NaMg4As3O12 in I-42d, #122, (1 1 2) slab
functional: r2SCAN+rVV10
remark: may be polar
γ_surf: 1.35 J m⁻²

Tl3Dy in Pm-3m, #221, (1 1 1) slab
functional: r2SCAN meta-GGA
ΔE_ads of undissociated H2O at the r²SCAN level: -0.88 eV